First-principles data

r2SCAN+rVV10//rev-vdW-DF2 gives the reaction CuH* → Cu* + H* on Al/Cu-terminated θ-CuAl2(101) (remark: this method puts whole depositions too far uphill) a reaction energy (each species adsorbed separately) of -0.22 eV.
optB88-vdW//rev-vdW-DF2 gives the surface dissociation step Hf(NH2)F2* + * → Hf(NH)F2* + H* on Hf/N-terminated HfN(100) (remark: this method puts whole depositions too far uphill) a reaction energy (each species adsorbed separately) of -0.33 eV.
r2SCAN+rVV10//rev-vdW-DF2 predicts that the reaction Rh(acac)(cod)* → Rh(acac)* + cod* on Rh(211) (acac: acetylacetonate, cod: 1,5-cyclooctadiene) (remark: this method puts whole depositions too far uphill; the slab's lower magnetic state isn't used) has a reaction energy (each species adsorbed separately) of -0.56 eV.
rev-vdW-DF2 gives the reaction OOH* → OH* + O* on Pt(111) (remark: not checked against measurements) a reaction energy (each species adsorbed separately) of -1.83 eV.
r2SCAN+rVV10//rev-vdW-DF2 predicts that H$_2$O(ads) → OH(ads) + H(ads) on Mo(321) at a CH$_2$CHCH$_2$ precoverage of 2.7 nm⁻² (1.11 nm² cell) (remark: not checked against measurements; the layer rearranges into a higher form than its reference, and a lower one may exist) has a reaction energy (each species adsorbed separately) of -1.96 eV.
PBE0-D3(BJ) on r2SCAN+rVV10 geometries gives the reaction Si-CH3 + CH3OH → Si-OCH3 + CH4 of one molecule with one Si-CH3 bond in porous low-k organosilicate glass (SiCOH) with two methyl groups per three Si atoms (simulated as Si$_{27}$C$_{18}$O$_{45}$H$_{54}$) (lowest found in a search over such bonds) (remark: the same calculation in r2SCAN+rVV10 missed its lab check on reaction energies; the glass is a bond-switching model) a reaction energy (from the free gas and the empty glass, with the by-product removed to the gas, negative if favourable) of -1.18 eV.
r2SCAN+rVV10//rev-vdW-DF2 predicts that the reaction Mo(NH)(PF3)4* → Mo(PF3)4* + NH* on Mo/N-terminated β-Mo2N(001) (remark: this method puts whole depositions too far uphill; a bond is so stretched that an adsorbate may be little more than its pieces) has a reaction energy (each species adsorbed separately) of -0.12 eV.
r2SCAN+rVV10//rev-vdW-DF2 gives the reaction Ni(CH3NC(CH3)NCH2)(Me-amd)* → Ni(Me-amd)* + CH3NC(CH3)NCH2* on Al-terminated NiAl(100) (Me-amd: N,N'-dimethylacetamidinate) (remark: this method puts whole depositions too far uphill) a reaction energy (each species adsorbed separately) of -0.49 eV.
r2SCAN on r2SCAN+rVV10 geometries gives the reaction Ta-N + HCl → Ta-Cl + H-N of one molecule with one Ta-N bond in a-Ta$_3$N$_5$ (at one 2.04 Å bond picked as typical, with the attacked Ta bonded to 5 N, and the leaving N to 4 Ta at angles of 97°, 98° and 140° to the bond) (remark: the same calculation in r2SCAN+rVV10 missed its lab check on reaction energies; a learned potential made the glass; other bonds change too; the search is unsure in glasses with a metal; the molecule splits at another bond first; the attacked bond doesn't fully break) a reaction energy (from the free gas and the empty glass, negative if favourable) of 1.74 eV.
RPBE//r2SCAN+rVV10 predicts that the reaction O-H* + O-BF2* → (O)2BF* + HF (later ligand exchange; following O-H* + BF3 → O-BF2* + HF; the grafted B is bonded to one O and one OH of the surface) on non-crystalline SiO$_2$ bearing 4.1 surface OH groups per nm² (1.45 nm² cell) (remark: not checked against measurements; one patch of a glass that a learned potential made) has a reaction energy (to the separated products) of 0.24 eV, a reaction energy (to the separated products, at the best site found) of 0.02 eV, a reaction energy (to the adsorbed products, before desorption) of 0.55 eV and a desorption energy of the gaseous product of -0.31 eV.
r2SCAN+rVV10//rev-vdW-DF2 predicts that the reaction Ru(CH3NC(CH3)NCH2)(Me-amd)(CO)2* → Ru(Me-amd)(CO)2* + CH3NC(CH3)NCH2* on Al/Ru-terminated RuAl(110) (Me-amd: N,N'-dimethylacetamidinate) (remark: this method puts whole depositions too far uphill; the slab's lower magnetic state isn't used) has a reaction energy (each species adsorbed separately) of -0.30 eV.
rev-vdW-DF2 predicts that splitting of adsorbed cyclo[CH(SiCl$_3$)CHCHCHCH] into adsorbed Cp and adsorbed SiCl$_3$ on the Si-terminated (110) facet of Mo$_5$Si$_3$ (remark: not checked against measurements) has a reaction energy (each species adsorbed separately) of -0.11 eV.